{"compound": "RbUS2", "space_group": "R-3m, rhombohedral", "method": "r2SCAN+rVV10", "N_6d(EF) of U in states/(eV·U atom)": 0.050, "N_5f(EF) of U in states/(eV·U atom)": 0.47, "N_3p(EF) of S in states/(eV·S atom)": 0.024}
{"compound": "SrCaAg", "space_group": "I4mm", "method": "r2SCAN meta-GGA", "N_4d(EF) of Sr in states/(eV·Sr atom)": 0.75, "N_3d(EF) of Ca in states/(eV·Ca atom)": 0.55, "N_4d(EF) of Ag in states/(eV·Ag atom)": 0.026}
{"compound": "Ba6RhP", "space_group": "R-3", "method": "r2SCAN meta-GGA", "N_5d(EF) of Ba in states/(eV·Ba atom)": 0.47, "N_4d(EF) of Rh in states/(eV·Rh atom)": 0.071, "N_3p(EF) of P in states/(eV·P atom)": 0.19}
{"compound": "NiPt3", "space_group": "Pmm2, orthorhombic", "method": "r2SCAN meta-GGA", "N_3d(EF) of Ni in states/(eV·Ni atom)": 1.04, "N_5d(EF) of Pt in states/(eV·Pt atom)": 1.03}
{"compound": "chromium diantimonide (CrSb2)", "space_group": "P-1, triclinic", "method": "r2SCAN meta-GGA", "N_3d(EF) of Cr in states/(eV·Cr atom)": 0.21, "N_5s(EF) of Sb in states/(eV·Sb atom)": 0.016, "N_5p(EF) of Sb in states/(eV·Sb atom)": 0.12}
{"compound": "HfZr2Fe3", "space_group": "P4/mmm, tetragonal", "method": "r2SCAN meta-GGA", "N_5d(EF) of Hf in states/(eV·Hf atom)": 0.24, "N_4d(EF) of Zr in states/(eV·Zr atom)": 0.27, "N_3d(EF) of Fe in states/(eV·Fe atom)": 0.34}
{"compound": "BaScPd", "space_group": "P4/nmm, tetragonal", "method": "r2SCAN meta-GGA", "N_5d(EF) of Ba in states/(eV·Ba atom)": 0.67, "N_3d(EF) of Sc in states/(eV·Sc atom)": 0.87, "N_4d(EF) of Pd in states/(eV·Pd atom)": 0.094}
{"compound": "Sc4FeRh3", "space_group": "I4/mmm, tetragonal", "method": "r2SCAN meta-GGA", "N_3d(EF) of Sc in states/(eV·Sc atom)": 0.22, "N_3d(EF) of Fe in states/(eV·Fe atom)": 0.21, "N_4d(EF) of Rh in states/(eV·Rh atom)": 0.21}
{"compound": "Ba6Au2Ga", "space_group": "Fmmm, orthorhombic", "method": "r2SCAN+rVV10", "N_5d(EF) of Ba in states/(eV·Ba atom)": 0.74, "N_5d(EF) of Au in states/(eV·Au atom)": 0.052, "N_4s(EF) of Ga in states/(eV·Ga atom)": 0.027, "N_4p(EF) of Ga in states/(eV·Ga atom)": 0.60}
{"compound": "Co2RhPt9", "space_group": "P4/mmm, tetragonal", "method": "r2SCAN meta-GGA", "N_3d(EF) of Co in states/(eV·Co atom)": 0.37, "N_4d(EF) of Rh in states/(eV·Rh atom)": 1.24, "N_5d(EF) of Pt in states/(eV·Pt atom)": 0.92}
{"compound": "Ce3Ir2B2N3", "space_group": "I4/mmm, tetragonal", "method": "r2SCAN meta-GGA", "N_5d(EF) of Ce in states/(eV·Ce atom)": 0.21, "N_4f(EF) of Ce in states/(eV·Ce atom)": 1.25, "N_5d(EF) of Ir in states/(eV·Ir atom)": 0.28, "N_2p(EF) of B in states/(eV·B atom)": 0.099, "N_2p(EF) of N in states/(eV·N atom)": 0.035}
{"compound": "CeAgCd2", "space_group": "Fm-3m, cubic", "method": "r2SCAN meta-GGA", "N_5d(EF) of Ce in states/(eV·Ce atom)": 0.98, "N_4f(EF) of Ce in states/(eV·Ce atom)": 0.22, "N_4d(EF) of Ag in states/(eV·Ag atom)": 0.055, "N_4d(EF) of Cd in states/(eV·Cd atom)": 0.008}